Computed values

Compound & Symmetry & Case & Method & Remark & Result \\
\hline
cubic Y$_{2}$O$_{3}$ & - & oxygen divacancy (V$_{\mathrm{O}}$–V$_{\mathrm{O}}$), charge -1, spin 1/2, about C2 symmetry, nucleus: O with 4 Y at 2.22 to 2.30 Å, 4.54 Å from the atom with the most spin, mean of 2 alike & PBEsol on HSE06 geometries & - & a$_{iso}$(¹⁷O) -3.81 MHz; ¹⁷O dipolar hyperfine coupling T (A∥ = a$_{iso}$ + 2T) -1.32 MHz; quadrupolar coupling constant χ of oxygen-17 -1.01 MHz; local spin population from Voronoi analysis 0.028 electrons \\
monoclinic HfO2 & P21/c & C on O's site next to a vacancy of O, charge -1, spin 1/2, on the O site with 4 Hf at a mean 2.20 Å and the O site with 3 Hf at a mean 2.08 Å, about C1 symmetry, nucleus: O with 4 Hf at 2.10 to 2.26 Å, 2.1 Å from the atom with the most spin & PBEsol on HSE06 geometries & - & a$_{iso}$(¹⁷O) -7.63 MHz; ¹⁷O dipolar hyperfine coupling T (A∥ = a$_{iso}$ + 2T) -1.62 MHz; quadrupolar coupling constant χ of oxygen-17 -0.78 MHz; local spin population from Voronoi analysis 0.012 electrons \\
quartz (SiO$_{2}$) & P3$_{2}$21, #154 & defect pair of carbon on the silicon site and the oxygen vacancy (C$_{\mathrm{Si}}$–V$_{\mathrm{O}}$), charge -1, spin 1/2, about C1 symmetry, nucleus: O with 1 C at 1.38 Å and 1 Si at 1.64 Å, 1.38 Å from the atom with the most spin & DD-PBE0 on HSE06 geometries & - & a$_{iso}$(¹⁷O) -25.3 MHz; ¹⁷O dipolar hyperfine coupling T (A∥ = a$_{iso}$ + 2T) -12.5 MHz; quadrupolar coupling constant χ of oxygen-17 -9.92 MHz; local spin population from Voronoi analysis 0.067 electrons \\
rutile TiO$_{2}$ & - & iron on the titanium site (Fe$_{\mathrm{Ti}}$), charge +2, spin 2, about Cs symmetry, nucleus: O with 1 Fe at 1.90 Å and 2 Ti at 2.21 to 2.23 Å, 1.9 Å from the atom with the most spin & PBEsol on HSE06 geometries & - & a$_{iso}$(¹⁷O) -5.47 MHz; ¹⁷O dipolar hyperfine coupling T (A∥ = a$_{iso}$ + 2T) -17.8 MHz; quadrupolar coupling constant χ of oxygen-17 -3.18 MHz; local spin population from Voronoi analysis 0.479 electrons \\
alpha-Al2O3 & R-3c & interstitial N, charge 0, spin 1/2, about C1 symmetry, nucleus: O with 4 Al at 1.86 to 1.99 Å, 2.52 Å from the atom with the most spin & PBEsol on HSE06 geometries & - & a$_{iso}$(¹⁷O) -4.21 MHz; ¹⁷O dipolar hyperfine coupling T (A∥ = a$_{iso}$ + 2T) -2.08 MHz; quadrupolar coupling constant χ of oxygen-17 2.02 MHz; local spin population from Voronoi analysis 0.012 electrons \\
monoclinic InGaZnO$_{4}$ & P2/m, #10 & defect pair of nitrogen on the oxygen site and the indium vacancy (N$_{\mathrm{O}}$–V$_{\mathrm{In}}$), Ga and Zn ordered in rows, charge 0, spin 1, on the In site with 6 O at a mean 2.19 Å and the O site with 1 Ga and 3 In at a mean 2.15 Å, about C1 symmetry, nucleus: O with 1 N at 1.23 Å, part of the defect, 1.23 Å from the atom with the most spin & r2SCAN on HSE06 geometries & in a test radical the isotropic part was over 25% off the all-electron value & a$_{iso}$(¹⁷O) -51.3 MHz; ¹⁷O dipolar hyperfine coupling T (A∥ = a$_{iso}$ + 2T) 38.7 MHz \\
bixbyite In$_{2}$O$_{3}$ & Ia$\bar{3}$, #206 & iron on the indium site (Fe$_{\mathrm{In}}$), charge +1, spin 2, on the In site with 6 O at a mean 2.19 Å, about C2 symmetry, nucleus: O with 1 Fe at 1.87 Å and 3 In at 2.29 to 2.39 Å, 1.87 Å from the atom with the most spin, mean of 2 alike & DD-PBE0 on HSE06 geometries & - & a$_{iso}$(¹⁷O) -5.49 MHz; ¹⁷O dipolar hyperfine coupling T (A∥ = a$_{iso}$ + 2T) 5.10 MHz; quadrupolar coupling constant χ of oxygen-17 -6.08 MHz; local spin population from Voronoi analysis -0.009 electrons \\
monoclinic HfZrO$_{4}$ & Pc, #7 & defect pair of carbon on the oxygen site and the oxygen vacancy (C$_{\mathrm{O}}$–V$_{\mathrm{O}}$), polar orthorhombic phase, Hf and Zr in alternate (001) planes, charge +3, spin 1/2, on the O site with 1 Hf and 2 Zr at a mean 2.11 Å and the O site with 2 Hf and 1 Zr at a mean 2.11 Å, about C1 symmetry, nucleus: O with 2 Hf at 2.13 to 2.28 Å and 2 Zr at 2.16 to 2.22 Å, 2.69 Å from the atom with the most spin & PBEsol on HSE06 geometries & - & a$_{iso}$(¹⁷O) -3.73 MHz; ¹⁷O dipolar hyperfine coupling T (A∥ = a$_{iso}$ + 2T) -6.09 MHz; quadrupolar coupling constant χ of oxygen-17 -0.64 MHz; local spin population from Voronoi analysis 0.044 electrons \\